Simulation summary

## Sn2As2Te5 (P-3m1)
hybrid DFT (HSE06) results
band gap E_g of an isolated single layer at the HSE06 level: 0.45 eV

## AgAsO2 (Pbca)
hybrid DFT (HSE06) results
calculated band gap: 3.34 eV

## K6Si2O7 (P21/c)
GW (G0W0@r2SCAN) results
calculated band gap: 6.83 eV

## Ba6Ga2O8(O2) (I4/m)
DFT (r2SCAN) results
formation energy: -2.54 eV atom⁻¹

## Na2BeSnS4 (I-4)
DFT (r2SCAN) results
shallow-donor binding energy in the hydrogenic effective-mass approximation: 109.6 meV
orbit radius of a donor electron in the hydrogenic model: 8.4 angstrom
static dielectric constant for point-charge screening: 8.0

## Cu2MgSiTe4 (I-4)
r2SCAN+rVV10 results
mean atomic volume: 27.4 Å^3/atom

## Bi2GeS4 (R-3m)
r2SCAN, over all directions results
m_e*: 0.27 mₑ

## Cd4MnTe4Se (I-4)
r2SCAN+rVV10 results
shear elastic modulus: 13 GPa
Young's modulus (Y): 37 GPa

## Ta3Al2N(100) slab (P4132)
r2SCAN+rVV10 results
E_surf: 2.89 J/m^2

## Ti3TcZn2(10-10) slab (P-3m1)
DFT (r2SCAN) results
adsorption energy E_ads of F at the r2SCAN level: -2.19 eV

## In5SnSb3Te (P1)
the study of doping limits (r2SCAN+rVV10, against HSE06's band edges) results
CBM energy minus n-type Fermi-level pinning energy: -0.20 eV
p-type Fermi-level pinning energy above the valence-band maximum: 0.21 eV
doping limit (lesser of n-type and p-type): -0.20 eV

## layered perovskite Sr2MoO4 (I4/mmm)
DFT (r2SCAN) results
shear elastic modulus: 76 GPa
Young's modulus (Y): 193 GPa